Calculated properties

According to DFT-r2SCAN, the Hf-Ta-Ni compound Hf$_{2}$TaNi (P4/mmm, #123) has a ρλ product along [001] of 19.96 10⁻¹⁶ Ω m².

According to DFT-r2SCAN, ScZrRh2 (P4/mmm) has a ρλ product along [001] of 7.879 10⁻¹⁶ Ω m².

According to DFT-r2SCAN, the Au-Zn-Ga compound AuZn$_{2}$Ga (P4/mmm, #123) has a ρλ product along [001] of 11.73 10⁻¹⁶ Ω m².

At the DFT-PBEsol level, the La-Au-Sn compound LaAuSn (P6$_{3}$/mmc, #194) shows a ρλ product along [001] of 98.07 10⁻¹⁶ Ω m².

At the DFT-PBEsol level, LuNi2B2C (I4/mmm) (+1% uniaxial strain along [001]) shows a ρλ product along [001] of 9.542 10⁻¹⁶ Ω m², an energy relative to the unstrained structure of 0.814 meV/atom and a uniaxial stress (tension positive) of 2.632 GPa.

According to DFT-r2SCAN, La2Ni2SiAs (P-6m2) (remark: doubtful: two programs disagree under PBEsol) has a ρλ product along [001] of 501.4 10⁻¹⁶ Ω m².

According to DFT-PBEsol, strontium indium oxide (Sr$_{3}$InO) (Pm$\bar{3}$m, #221) (-1% biaxial strain parallel to (001)) has a ρλ product along [001] of 25.16 10⁻¹⁶ Ω m², an energy relative to the unstrained structure of 0.710 meV/atom and an average in-plane stress (σ$_{xx}$ + σ$_{yy}$)/2 (tensile > 0) of -0.466 GPa.

At the DFT-r2SCAN level, SrPt2In2 (I4/mmm) shows a ρλ product along [001] of 15.08 10⁻¹⁶ Ω m².

According to DFT-r2SCAN, the Au-In-Sn compound AuInSn (P4$_{2}$/mmc, #131) has a ρλ product along [001] of 14.02 10⁻¹⁶ Ω m².

At the DFT-PBEsol level, indium gallium germanide (InGa$_{2}$Ge) (R$\bar{3}$m, #166) shows a ρλ product along [001] of 7.116 10⁻¹⁶ Ω m².

At the DFT-PBEsol level, LaCo2B2 (I4/mmm) (-2% biaxial strain in the (001) plane) shows a ρλ product along [001] of 10.34 10⁻¹⁶ Ω m², an energy relative to the unstrained structure of 10.77 meV/atom and an average in-plane stress (σ$_{xx}$ + σ$_{yy}$)/2 (tensile > 0) of -6.636 GPa.

According to DFT-r2SCAN, ScNb2Si (P4/mmm) (on the lattice of ScNb2Al) has a ρλ product along [001] of 14.03 10⁻¹⁶ Ω m².

At the DFT-r2SCAN level, TaWMoC3 (R3) shows a ρλ product along [001] of 12.44 10⁻¹⁶ Ω m².

At the DFT-r2SCAN level, tantalum titanium nitride (Ta$_{3}$TiN$_{2}$) (P3m1, #156) shows a ρλ product along [001] of 8.406 10⁻¹⁶ Ω m².

According to DFT-r2SCAN, LaMgPtGe2 (I-4m2) (on the lattice of SrMgPtGe2) has a ρλ product along [001] of 22.52 10⁻¹⁶ Ω m².

According to DFT-r2SCAN, Pt4GeSi (P4/mmm) has a ρλ product along [001] of 6.728 10⁻¹⁶ Ω m².

At the DFT-r2SCAN level, scandium copper silicide (ScCu$_{2}$Si$_{2}$) (I4/mmm, #139) shows a ρλ product along [001] of 18.83 10⁻¹⁶ Ω m².

According to DFT-PBEsol, the Sr-Au-Zn-Sn compound SrAuZn$_{2}$Sn (I4mm, #107) has a ρλ product along [001] of 13.32 10⁻¹⁶ Ω m².

According to DFT-r2SCAN, barium ruthenium telluride (BaRuTe) (P$\bar{6}$m2, #187) has a ρλ product along [001] of 278.3 10⁻¹⁶ Ω m².

According to DFT-r2SCAN, indium nickel silicide (InNi$_{2}$Si$_{2}$) (I4/mmm, #139) has a ρλ product along [001] of 9.149 10⁻¹⁶ Ω m².

According to DFT-r2SCAN, the Co-Ag-Al compound Co$_{2}$AgAl$_{3}$ (P4/mmm, #123) has a ρλ product along [001] of 11.27 10⁻¹⁶ Ω m².

According to DFT-r2SCAN, the Mg-La-Zn-In compound MgLaZn$_{2}$In (I$\bar{4}$m2, #119) has a ρλ product along [001] of 15.25 10⁻¹⁶ Ω m².

According to DFT-r2SCAN, the Ba-Al-Au-Zn compound BaAlAu$_{2}$Zn (I$\bar{4}$m2, #119) has a ρλ product along [001] of 34.96 10⁻¹⁶ Ω m².

According to DFT-r2SCAN, the Ti-Cu-Al compound Ti$_{3}$Cu$_{2}$Al (P4/mmm, #123) has a ρλ product along [001] of 22.19 10⁻¹⁶ Ω m².

At the DFT-r2SCAN level, zinc nickel silicide (ZnNi$_{2}$Si$_{2}$) (I4/mmm, #139) shows a ρλ product along [001] of 7.875 10⁻¹⁶ Ω m².

According to DFT-r2SCAN, potassium platinum arsenide (KPt$_{2}$As$_{2}$) (I4/mmm, #139) (using the KCo$_{2}$As$_{2}$ cell parameters) has a ρλ product along [001] of 18.04 10⁻¹⁶ Ω m².

At the DFT-r2SCAN level, aluminum gallium germanide (AlGa$_{2}$Ge) (P4/mmm, #123) shows a ρλ product along [001] of 5.408 10⁻¹⁶ Ω m².

At the DFT-r2SCAN level, barium lutetium copper germanide (BaLuCu$_{2}$Ge$_{2}$) (P$\bar{3}$m1, #164) shows a ρλ product along [001] of 30.18 10⁻¹⁶ Ω m².

At the DFT-r2SCAN level, barium nickel tin germanide (BaNiSn$_{2}$Ge) (I4mm, #107) shows a ρλ product along [001] of 23.81 10⁻¹⁶ Ω m².

At the DFT-r2SCAN level, the Ca-Hf-Nb-Ir compound CaHfNbIr$_{2}$ (I$\bar{4}$m2, #119) (using the CaTiNbIr$_{2}$ cell parameters) shows a ρλ product along [001] of 15.43 10⁻¹⁶ Ω m².

According to DFT-PBEsol, BaGa2Ge2 (I4/mmm) (on the lattice of BaSn2Ge2) has a ρλ product along [001] of 21.77 10⁻¹⁶ Ω m².

According to DFT-r2SCAN, calcium scandium nickel arsenide (CaScNi$_{2}$As$_{2}$) (P$\bar{3}$m1, #164) (using the CaYNi$_{2}$As$_{2}$ cell parameters) has a ρλ product along [001] of 273.8 10⁻¹⁶ Ω m².